Q: What does harmonic transition-state theory on r2SCAN+rVV10//rev-vdW-DF2 give for the reaction Hhfac* → hfac* + H* on Ir(100) (Hhfac: hexafluoroacetylacetone (enol), hfac: hexafluoroacetylacetonate) (remark: the same calculation in rev-vdW-DF2 missed its lab check on barriers)?
A: The lg(k_fwd/s⁻¹) at 200 °C is 5.6, the lg(k_fwd/s⁻¹) at 300 °C is 7.0, the lg(k_fwd/s⁻¹) at 400 °C is 8.0, the 300 °C reverse rate constant per site at unit coverages, log10(k/s⁻¹) is 3.8 and the common logarithm of the reaction probability per molecule striking the surface from the gas at 300 °C is 0.0.

Task: estimate the harmonic transition-state theory on optB88-vdW//rev-vdW-DF2 result for the reaction Rh(cod)(Cp)* → Rh(Cp)* + cod* on Rh(211) (cod: 1,5-cyclooctadiene) (remark: the same calculation in rev-vdW-DF2 missed its lab check on barriers; an adsorbate's ring lies on the surface, and has nearly left its metal; DFT didn't follow the whole path).
Answer: lg(k_fwd/s⁻¹) at 200 °C 9.5, lg(k_fwd/s⁻¹) at 300 °C 10.2, lg(k_fwd/s⁻¹) at 400 °C 10.7 and 300 °C reverse rate constant per site at unit coverages, log10(k/s⁻¹) -4.0

Q: What does harmonic transition-state theory on rev-vdW-DF2 give for the reaction CH3OH* → CH3* + OH* on Ru(0001) precovered with 2.9 tmm per nm² (1.02 nm² cell, tmm: trimethylenemethane) (remark: this method missed its lab check on clean surfaces' barriers; a lower path, on which other bonds change too, may exist; only an estimate, as no saddle converged)?
A: The lg(k_fwd/s⁻¹) at 200 °C is -8.0, the lg(k_fwd/s⁻¹) at 300 °C is -4.8, the lg(k_fwd/s⁻¹) at 400 °C is -2.5, the 300 °C reverse rate constant per site at unit coverages, log10(k/s⁻¹) is -8.2 and the base-10 logarithm of the reaction probability per incident gas molecule at 300 °C, if not blocked by the layer is -17.6.

Task: estimate the harmonic transition-state theory on r2SCAN+rVV10//rev-vdW-DF2 result for the reaction MoCp(CO)2(NO)* → MoCp(CO)2* + NO* on Mo(321) precovered with 10.8 H per nm² (1.67 nm² cell) (remark: the same calculation in rev-vdW-DF2 missed its lab check on clean surfaces' barriers; an adsorbed state may be short-lived; a lower path, on which other bonds change too, may exist; may be too fast, as any rise to the separated fragments isn't counted).
Answer: lg(k_fwd/s⁻¹) at 200 °C 3.8, lg(k_fwd/s⁻¹) at 300 °C 5.4 and lg(k_fwd/s⁻¹) at 400 °C 6.6

Task: estimate the harmonic transition-state theory on r2SCAN+rVV10//rev-vdW-DF2 result for the formation of RuCl₃* and CH₃CH(CH₂)CH₃* from Ru(CH₃CH(CH₂)CH₃)Cl₃* on RuAl(110) terminated by both Al and Ru atoms (remark: the same calculation in rev-vdW-DF2 missed its lab check on barriers; the slab's lower magnetic state isn't used).
Answer: lg(k_fwd/s⁻¹) at 200 °C 5.0, lg(k_fwd/s⁻¹) at 300 °C 6.6, lg(k_fwd/s⁻¹) at 400 °C 7.7 and 300 °C reverse rate constant per site at unit coverages, log10(k/s⁻¹) 8.5

Task: estimate the harmonic transition-state theory on optB88-vdW//rev-vdW-DF2 result for the reaction Ni(CH2CHCH2)(Cp)* → Ni(cyclo[CCHCHCHCH])(CH2CHCH2)* + H* on Al-terminated Ni2Al3(10-11) (remark: the same calculation in rev-vdW-DF2 missed its lab check on barriers; the path may rise further; only an estimate, as no saddle converged).
Answer: lg(k_fwd/s⁻¹) at 200 °C 12.1, lg(k_fwd/s⁻¹) at 300 °C 12.2, lg(k_fwd/s⁻¹) at 400 °C 12.2 and common logarithm of the reaction probability per molecule striking the surface from the gas at 300 °C 0.0